DFT results

Sc₂CuAl₃ (Pmm2, orthorhombic)
functional: r2SCAN meta-GGA
resistivity times mean free path along worst axis: 19.3 ×10⁻¹⁶ Ω m²

Sr3InGe3 (C2/m)
functional: r2SCAN meta-GGA
resistivity times mean free path along worst axis: 169 ×10⁻¹⁶ Ω m²

Y₄SnTe₂S (Imma, orthorhombic)
functional: r²SCAN+rVV10
resistivity times mean free path along worst axis: 33.1 ×10⁻¹⁶ Ω m²

Ag₄Au₂Ga (P1̄, triclinic)
functional: r2SCAN meta-GGA
resistivity times mean free path along worst axis: 13.2 ×10⁻¹⁶ Ω m²